First-principles data

La2PtZn7 [P-4m2] / r2SCAN / hyperbolic window width: 0.00 eV / interband ε2 averaged over 800–2500 nm: 44
YbCuGe [P63/mmc] / r2SCAN / Ge quadrupolar coupling constant CQ (absolute value): 11.0 MHz / highest pure quadrupole resonance frequency of germanium: 1.84 MHz
CaBiVO₅ [Pbca, orthorhombic] / r2SCAN / hole effective mass along the a axis: 4.8 m0 / mh* along b: 7.1 m0 / mh* along c: 11 m0
CeI2Br [P21/m] / r2SCAN+U / magnetic moment per atom: 0.25 Bohr magnetons per atom
CuBeCr₄S₈ [F4̄3m, cubic] / r2SCAN / Fermi-level density of states: 0.45 per eV per atom
Hf₂Fe₂Co₅ [Fmmm, orthorhombic] / r2SCAN / ωp: 3.14 eV / vF,rms: 2.65 ×10⁵ m/s / resistivity–mean free path product (ρλ): 16.6 ×10⁻¹⁶ Ω m² / smallest principal plasma frequency: 2.30 eV / maximum plasma energy ħω_p: 3.53 eV / electrical resistivity times electron mean free path (ρ·λ) for transport along the best axis: 14.5 ×10⁻¹⁶ Ω m²
CoMoPoO₆ [P2₁2₁2, orthorhombic] / r2SCAN+U+rVV10 / first-neighbor distance r(Mo–O): 1.73 angstrom / first-neighbor distance r(Po–O): 2.03 angstrom / first-neighbor distance r(Co–O): 2.06 angstrom
La4AgTe2Se [P2/m] / r2SCAN+rVV10 / first-neighbor distance r(La–Se): 3.07 angstrom / first-neighbor distance r(Ag–La): 3.10 angstrom / first-neighbor distance r(La–Te): 3.21 angstrom
AgSi₂BO₆ [C2/c, monoclinic] / r2SCAN / average net Bader charge per Ag atom: 0.71 e / average net Bader charge per Si atom: 3.35 e / average net Bader charge per B atom: 2.46 e / average net Bader charge per O atom: -1.65 e
D03 trimanganese silicide / r2SCAN / modulus of elasticity in shear: 80.9 GPa / Young's modulus: 213 GPa / Poisson ratio: 0.32 / mass density: 7.12 g cm⁻³ / modulus of hydrostatic compression: 194 GPa / elastic anisotropy (universal index): 2.8; vs experimental value: density 6.71 g/cm³ (low temperature form, pycnometry)
Hg₂Tl₇ [P3̄m1, trigonal] / r2SCAN / ωp: 5.61 eV / vF,rms: 9.35 ×10⁵ m/s / resistivity–mean free path product (ρλ): 15.4 ×10⁻¹⁶ Ω m² / smallest principal plasma frequency: 5.48 eV / maximum plasma energy ħω_p: 5.67 eV / electrical resistivity times electron mean free path (ρ·λ) for transport along the best axis: 15.1 ×10⁻¹⁶ Ω m²
Mg₃ZrTi₂N₆ [C2/m, monoclinic] / r2SCAN / formation energy relative to the convex hull: 27 meV/atom / cohesive energy (E_coh): 5.63 eV/atom / mass density: 4.60 g cm⁻³
Rb2LaPrO4 [P2/m] / r2SCAN / effective mass mn* for electrons 2° away from the c axis: 0.64 m0 / me* at 2° from the (100) plane normal: 0.72 m0 / effective electron mass in the b direction: 0.73 m0
Cs3Ag2SrBr9 [P-3m1] / r2SCAN+rVV10 / first-neighbor distance r(Ag–Br): 2.69 angstrom / first-neighbor distance r(Sr–Br): 2.94 angstrom / first-neighbor distance r(Cs–Br): 3.87 angstrom
Y(OH)Se [P21/m] / r2SCAN / Vzz(Y): 4.78 ×10²¹ V/m² / Y quadrupolar asymmetry parameter ηQ: 0.21 / Vzz(O): 11.0 ×10²¹ V/m² / O quadrupolar asymmetry parameter ηQ: 0.03 / O quadrupolar coupling constant CQ (absolute value): 6.79 MHz / highest pure quadrupole resonance frequency of oxygen: 2.04 MHz
CsK₂CuO₂ [Pnnm, orthorhombic] / r2SCAN / formation energy relative to the convex hull: 22 meV/atom / cohesive energy (E_coh): 3.16 eV/atom / mass density: 3.64 g cm⁻³
ErMnO3 [P63cm] / r2SCAN+U / Weiss constant θ without 4f-electron moments: -137 K
Ge₅F₁₂ [P2₁/c, monoclinic] / r2SCAN+rVV10 shifted to the HSE06 gap / n(0): 1.67 / electronic dielectric constant: 2.78 / refractive index n (λ = 589 nm): 1.69 / double refraction at long wavelengths: 0.008 / birefringence (λ = 589 nm): 0.009 / Abbe's number: 36
Ni₈Sn [I4/mmm, tetragonal] / r2SCAN / absorption cross section per unit volume of a small sphere in water from 400 to 700 nm: 18 μm²/μm³ / absorption cross section per unit volume of a small sphere in water from 700 to 1350 nm: 3.9 μm²/μm³
C18H18ClN3O4 [P1] / HSE06 / computed band gap: 4.02 eV
BaIrP [P213] / r2SCAN / reflectance at 450 nm: 48 % / reflectance at 550 nm: 45 % / reflectance at 633 nm: 37 % / reflectance at 650 nm: 36 %
Mg₃Zn₄Al₂ [C2/m, monoclinic] / r2SCAN / electron occupation of the 3d subshell per zinc atom: 10 / centre of gravity of the occupied Zn 3d states with respect to the Fermi energy: -7.80 eV / electron occupation of the 3p subshell per aluminum atom: 3.6 / centre of gravity of the occupied Al 3p states with respect to the Fermi energy: -3.18 eV
Zr₄PdCu₃ [Cm, monoclinic] / r2SCAN / absorption cross section per unit volume of a small sphere in water from 400 to 700 nm: 18 μm²/μm³ / absorption cross section per unit volume of a small sphere in water from 700 to 1350 nm: 4.3 μm²/μm³
AuSe2 [Pma2] / r2SCAN / 5d-projected local density of states at the Fermi level per eV per gold atom: 0.027 / 4p-projected local density of states at the Fermi level per eV per selenium atom: 0.043